Computed values

V2As [Cmce] by r2SCAN -> V/N 14.6 Å³ per atom
Ba2InSbO6 [Fm-3m] by r2SCAN -> V/N 14.2 Å³ per atom
MgCoGe2 [Cmcm] by r2SCAN -> magnesium electric field gradient (Vzz) -2.12 ×10²¹ V/m², ηQ(Mg) 0.88, magnitude of CQ(Mg) 10.2 MHz, highest Mg NQR frequency 2.76 MHz, cobalt electric field gradient (Vzz) 0.58 ×10²¹ V/m², ηQ(Co) 0.02
CuHgF4 [I4/mcm] by r2SCAN -> electron band mass 0.47 m_e
FrAuBr2Cl [I4/mmm] by r2SCAN+rVV10 -> valence-band hole effective mass within the ab plane 0.13 m_e, hole eff. mass (c direction) 1.5 m_e
KPuBr5 [C2/c] by r2SCAN+U -> magnitude of the spin contribution to the plutonium magnetic moment in the presence of SOC 3.81 μB, net spin moment μS from a spin-orbit calculation 3.86 μB per formula unit
half-Heusler LiInGe by r2SCAN -> optical reflectivity R at 450 nm 47 %, optical reflectivity R at 550 nm 46 %, optical reflectivity R at 633 nm 47 %, optical reflectivity R at 650 nm 48 %
Ag3Sn [Pmm2] by r2SCAN -> imaginary part of the dielectric constant due to interband transitions at 0.5 eV 54, imaginary part of the dielectric constant due to interband transitions at 0.75 eV 56, imaginary part of the dielectric constant due to interband transitions at 1 eV 43, imaginary part of the dielectric constant due to interband transitions at 1.25 eV 22, imaginary part of the dielectric constant due to interband transitions at 1.5 eV 16, imaginary part of the dielectric constant due to interband transitions at 2 eV 17